Calculated properties

Crystal; System; Functional; Remark; log10 θeq of the intact molecule at 250 °C, neglecting reactions
methylated a-SiO2 representing SiOCH, with surface densities of 2.8 nm⁻² for Si-CH3 and 1.4 nm⁻² for OH; "dicarbonyl(cyclopentadienyl)cobalt adsorbed on a full inhibitor layer of bis(dimethylamino)dimethylsilane (bound by SiMe2(NMe2)2 + H* → SiC4H12N* + C2H7N; 0.7 per nm²), lateral cell area 1.45 nm², under 10 Pa of gas"; transition-state theory on HSE06-D3(BJ)//r2SCAN+rVV10; "not checked against measurements; one patch of a glass that a learned potential made; the slab may have a lower form; with estimated vibrations"; -8.1